Computed values

HfNb2Mo3 in Cmmm | HSE06 hybrid DFT | E_f: -0.03 eV per atom
Hf2VAu in P4/mmm | WC | atomic volume: 18.1 Å³ per atom